DFT results

Task: estimate the r²SCAN result for melt-quenched amorphous 82.5SnO$_2$·5.8In$_2$O$_3$·11.6MgO (remark: a learned potential made the glass).
Answer: static dielectric constant 14.5

Task: estimate the r²SCAN result for melt-quenched amorphous 70.1ZnO·20.1Al$_2$O$_3$·9.7Ga$_2$O$_3$ (remark: a learned potential made the glass).
Answer: static dielectric constant 10.3

Task: estimate the r²SCAN result for melt-quenched amorphous (In$_2$O$_3$)$_{0.425}$(Ga$_2$O$_3$)$_{0.345}$(SnO$_2$)$_{0.23}$ (remark: a learned potential made the glass).
Answer: static dielectric constant 14.4

Q: What does r²SCAN give for melt-quenched amorphous 71.8TiO$_2$·12.2La$_2$O$_3$·9.6Ga$_2$O$_3$·6.4Bi$_2$O$_3$ (remark: a learned potential made the glass)?
A: The static dielectric constant is 27.3.

Task: estimate the r²SCAN result for amorphous Al64Si36 oxide (remark: a learned potential made the glass).
Answer: static dielectric constant 6.74

Task: estimate the r²SCAN result for melt-quenched amorphous Hf$_{0.44}$Zr$_{0.35}$Y$_{0.21}$O$_{1.676}$N$_{0.146}$ (remark: a learned potential made the glass).
Answer: static dielectric constant 21.8

Task: estimate the r²SCAN result for melt-quenched amorphous Ge$_{26}$Si$_{33}$Se$_{41}$ (remark: a learned potential made the glass).
Answer: static dielectric constant 11.6

Q: What does r²SCAN give for amorphous Hf44La30Zr26 oxynitride with 50% N (remark: a learned potential made the glass)?
A: The static dielectric constant is 26.3.